Calculated properties

Formula; Symmetry; Functional; Remark; Net magnetic moment [μB per atom]
YRhH3; Cmcm; r²SCAN; -; 0.00
NiGaSi; F-43m; GGA-PBE; -; 0.00
KGaH3; P-1; r2SCAN+rVV10; -; 0.00
Ag2InS2I; Pnma; r2SCAN+rVV10; -; 0.00
Mg2AgZn3; P6_3/mmc; r²SCAN; -; 0.00
Hf3Cl10; C2/m; r2SCAN+rVV10; -; 0.00
Mg5Cd3Ta4O18; P3; r2SCAN+rVV10; -; 0.00
MgAl; Pm-3m; r²SCAN; -; 0.00
YGaSeO6; P312; r²SCAN; -; 0.00
ThBi; Fm-3m; r²SCAN; -; 0.00
LaRh2Al; R-3m; r²SCAN; -; 0.00
RuPtBe2; Fm-3m; GGA-PBEsol; -; 0.00
Zr3ReIn; I4mm; r²SCAN; -; 0.00
Hf3HF11; Ibam; r²SCAN; -; 0.00
BaI4; C2/m; r2SCAN+rVV10; -; 0.00
PtTl2; I4/mcm; GGA-PBEsol; -; 0.00
AgReO4 (silver(I) perrhenate); P-1; r²SCAN; -; 0.00
InSnSbO6; P312; HSE; -; 0.00
TlBaI3; Cmcm; r2SCAN+rVV10; -; 0.00
CsRbO2; Pmmn; r²SCAN; -; 0.00
PtZnGe; F-43m; GGA-PBE; -; 0.00
BaMg2CoH8; Pmmm; r²SCAN; -; 0.00
InHfS2; P6_3/mmc; r²SCAN; the magnetic order is undecided; 0.00
Mg2PtO4; Imma; r²SCAN; -; 0.00